Relaxed structures from a DFT study of these cases:
- rutile TiO2 with 1 Gd for Ti and 1 interstitial H in 16 formula units; lowest arrangement found, stress-free
- anatase TiO2 with 1 Gd for Ti and 1 interstitial H in 16 formula units; lowest arrangement found, stress-free

They can include metastable forms, forms that only their symmetry keeps from distorting, and reference structures, such as a clean host or a free molecule. Many lattices were held, and may come from another functional. Learned potentials proposed many of the starting structures, and made any amorphous part.

A crystal, started in the rutile structure (1 Gd, 1 H, 32 O and 15 Ti atoms), loosely relaxed in PBEsol with the lattice free:
49
Lattice="4.5515 4.6106 5.9805 4.5442 4.6196 -5.9816 -4.6524 4.7206 -5.9873" pbc="T T T"
O 0.897 8.508 -10.481
O -1.486 7.882 -9.039
O 1.169 10.609 -8.597
Ti -2.361 6.955 -7.548
Ti 2.13 7.113 -7.471
O 0.776 8.352 -7.458
Ti 2.284 11.435 -7.401
O -1.492 7.874 -6.133
O 1.348 6.069 -5.97
O 3.114 7.863 -5.996
O 3.074 12.482 -5.931
O 0.883 3.711 -4.499
O -0.86 5.449 -4.485
O 3.779 5.575 -4.488
Ti 2.096 7.044 -4.525
O 0.763 8.349 -4.494
O 5.31 8.519 -4.486
O 3.514 10.197 -4.531
Ti 4.324 9.385 -3.115
O -1.403 3.211 -2.988
Ti 0.048 4.572 -3.026
Ti 4.405 4.615 -2.96
O 1.374 6.04 -3.024
O 3.12 7.877 -2.981
O 5.819 10.754 -3.026
O -1.453 7.837 -2.842
O 0.892 3.751 -1.498
O 3.557 5.446 -1.478
O -0.914 5.516 -1.512
Ti 2.136 7.052 -1.517
O 0.798 8.336 -1.517
O 5.595 8.47 -1.504
H 6.387 9.074 -1.55
O 3.6 10.162 -1.492
O 1.258 1.285 -0.373
Ti 0.018 4.634 -0.051
Ti 4.37 4.58 0.001
O 5.875 5.975 0.045
O 1.309 6.112 0.011
O 3.174 7.829 -0.048
Ti 8.977 9.2 -0.034
Ti 4.426 9.259 0.017
Gd 2.008 2.089 1.51
O 3.563 5.417 1.502
Ti 6.694 6.852 1.488
Ti 2.104 7.034 1.523
O 5.88 5.973 2.939
Ti 4.394 4.54 2.982
O 3.503 5.388 4.465

A crystal, started in the rutile structure (GdTi15HO32), loosely relaxed in PBEsol with the lattice free:
{"group": "Cm", "cell": {"a": 12.965, "b": 11.96, "c": 9.224, "beta": 134.12}, "sites": [["Gd", "2a", 0.0977, 0.5, 0.4913], ["H", "2a", 0.3549, 0, 0.7727], ["O", "2a", 0.2755, 0.5, 0.3038], ["O", "2a", 0.285, 0, 0.785], ["O", "2a", 0.2903, 0.5, 0.8219], ["O", "2a", 0.2932, 0, 0.3032], ["O", "2a", 0.455, 0, 0.161], ["O", "2a", 0.4638, 0.5, 0.6911], ["O", "2a", 0.4692, 0.5, 0.1917], ["O", "2a", 0.4725, 0, 0.6837], ["O", "4b", 0.0177, 0.3435, 0.4999], ["O", "4b", 0.0266, 0.1206, 0.5031], ["O", "4b", 0.0284, 0.3773, 0.9957], ["O", "4b", 0.0341, 0.1223, 0.0071], ["O", "4b", 0.2174, 0.1202, 0.4878], ["O", "4b", 0.2192, 0.3625, 0.4923], ["O", "4b", 0.2193, 0.1255, 0.9874], ["O", "4b", 0.2238, 0.3741, 0.998], ["O", "4b", 0.2717, 0.2519, 0.2974], ["O", "4b", 0.2833, 0.2508, 0.8051], ["O", "4b", 0.4649, 0.2512, 0.693], ["O", "4b", 0.4714, 0.2507, 0.1889], ["Ti", "2a", 0.102, 0, 0.4749], ["Ti", "2a", 0.1406, 0, 0.0166], ["Ti", "2a", 0.1449, 0.5, 0.0253], ["Ti", "4b", 0.1327, 0.2531, 0.0165], ["Ti", "4b", 0.1332, 0.2437, 0.5124], ["Ti", "4b", 0.3742, 0.3744, 0.5142], ["Ti", "4b", 0.3751, 0.1283, 0.5078], ["Ti", "4b", 0.3798, 0.3762, 0.9971], ["Ti", "4b", 0.3802, 0.1332, 0.0092]]}

A crystal, started in the rutile structure (1 Gd, 1 H, 32 O and 15 Ti atoms), relaxed in PBEsol with the lattice free:
49
Lattice="4.5495 4.628 5.9772 4.5497 4.6273 -5.9767 -4.6287 4.7069 -5.9766" pbc="T T T"
O 0.777 8.41 -10.449
O -1.485 7.796 -8.911
Ti -0.083 9.216 -8.849
Ti 2.253 7.026 -7.409
O 0.823 8.38 -7.448
Ti -0.173 4.796 -5.951
O 1.244 6.093 -6.003
O -1.496 7.816 -5.977
O 3.114 7.876 -5.995
Ti 4.448 4.631 -5.838
O 3.46 5.411 -4.46
Ti 2.124 7.061 -4.517
O 0.758 8.416 -4.45
O 5.443 8.402 -4.483
O 3.558 10.19 -4.467
O 1.039 3.876 -4.443
H 1.848 4.465 -4.423
O -1.025 5.598 -4.432
Ti 2.165 11.415 -4.441
O 3.218 7.92 -3.318
O 1.228 6.099 -3.106
O 5.844 6.012 -2.978
O -1.421 3.255 -2.914
Ti -0.136 4.834 -2.896
Ti 4.548 9.283 -2.942
O 5.818 10.7 -2.92
Ti 2.139 2.404 -1.481
O 0.867 3.815 -1.468
O 3.652 5.353 -1.461
Gd 2.385 7.171 -1.457
O 5.278 8.309 -1.467
O 0.645 8.525 -1.459
O 3.445 10.021 -1.482
O -0.98 5.603 -1.444
Ti 6.737 6.989 -1.412
O 1.261 1.431 0.044
O 5.854 6.014 0.038
O 7.634 7.784 0.015
Ti 4.428 4.56 0.101
Ti 0.025 4.726 0.059
O 1.264 6.084 0.189
O 3.272 7.921 0.403
Ti 2.128 2.262 1.547
O 3.537 5.47 1.506
Ti 2.217 6.971 1.62
O 3.059 3.188 3.044
O 5.814 6.055 3.009
Ti 4.392 4.619 3.126
O 3.514 5.541 4.515

A crystal, started in the rutile structure (1 Gd, 1 H, 32 O and 15 Ti atoms), relaxed in r2SCAN+rVV10 with the lattice free:
49
Lattice="4.5479 4.6226 5.9955 4.5476 4.6227 -5.9953 -4.6224 4.6976 -5.9956" pbc="T T T"
O 0.782 8.399 -10.478
O -1.478 7.788 -8.939
Ti -0.079 9.212 -8.9
O 0.83 8.369 -7.467
Ti 2.247 7.018 -7.435
Ti -0.171 4.79 -5.977
O 1.247 6.082 -6.014
O -1.488 7.804 -5.99
O 3.116 7.865 -6.008
Ti 4.441 4.628 -5.873
O 1.024 3.86 -4.452
O 3.482 5.417 -4.461
Ti 2.134 7.053 -4.528
O 0.766 8.405 -4.457
O 5.444 8.393 -4.488
O 3.559 10.177 -4.478
Ti 2.171 11.398 -4.464
H 1.816 4.44 -4.425
O -1.025 5.591 -4.445
O 3.214 7.913 -3.314
O 1.227 6.081 -3.122
O 5.846 6.011 -2.979
Ti 4.549 9.272 -2.964
O -1.416 3.247 -2.922
Ti -0.139 4.823 -2.907
O 5.818 10.69 -2.925
Ti 2.151 2.39 -1.495
O 0.871 3.811 -1.47
O 3.654 5.341 -1.463
Gd 2.374 7.148 -1.46
O 5.275 8.304 -1.469
O 0.647 8.519 -1.462
O 3.443 10.023 -1.482
O -0.976 5.596 -1.447
Ti 6.733 6.983 -1.426
O 1.261 1.433 0.047
O 5.853 6.006 0.039
O 7.627 7.781 0.021
Ti 4.437 4.549 0.082
Ti 0.028 4.707 0.051
O 1.259 6.068 0.198
O 3.268 7.912 0.397
Ti 2.134 2.257 1.541
O 3.539 5.464 1.514
Ti 2.225 6.958 1.62
O 5.814 6.052 3.02
O 3.06 3.188 3.058
Ti 4.393 4.616 3.121
O 3.514 5.535 4.534

A crystal, started in the rutile structure (1 Gd, 1 H, 32 O and 15 Ti atoms), relaxed in LDA with the lattice free:
49
Lattice="4.4996 4.5939 5.9313 4.5011 4.5935 -5.9322 -4.5637 4.6585 -5.931" pbc="T T T"
O 0.781 8.342 -10.368
O -1.444 7.708 -8.838
Ti -0.092 9.146 -8.819
Ti 2.243 6.988 -7.362
O 0.825 8.321 -7.381
O 1.232 6.053 -5.955
Ti -0.142 4.751 -5.907
O -1.456 7.723 -5.929
O 3.104 7.816 -5.939
Ti 4.387 4.588 -5.843
Ti 2.112 6.991 -4.48
O 1.062 3.867 -4.397
H 1.891 4.45 -4.381
O 3.388 5.343 -4.407
O -1.007 5.547 -4.391
O 0.759 8.346 -4.4
O 5.412 8.354 -4.447
O 3.53 10.108 -4.43
Ti 2.152 11.333 -4.415
O 3.216 7.85 -3.31
O 1.221 6.069 -3.055
O 5.761 5.972 -2.951
O -1.385 3.228 -2.886
Ti -0.105 4.786 -2.874
Ti 4.511 9.213 -2.937
O 5.755 10.63 -2.884
Ti 2.123 2.346 -1.472
O 0.872 3.781 -1.456
O 3.384 9.919 -1.468
O 3.583 5.302 -1.449
O -0.975 5.547 -1.426
Ti 6.659 6.909 -1.415
Gd 2.404 7.156 -1.439
O 5.214 8.241 -1.446
O 0.645 8.448 -1.443
Ti 0.035 4.682 0.046
O 5.769 5.969 0.042
O 7.547 7.719 0.018
O 1.226 1.42 0.05
Ti 4.386 4.516 0.064
O 1.257 6.053 0.173
O 3.271 7.854 0.431
Ti 2.121 2.241 1.527
O 3.482 5.413 1.501
Ti 2.185 6.913 1.603
O 3.024 3.157 3.026
O 5.733 6.013 2.985
Ti 4.337 4.583 3.058
O 3.467 5.49 4.488
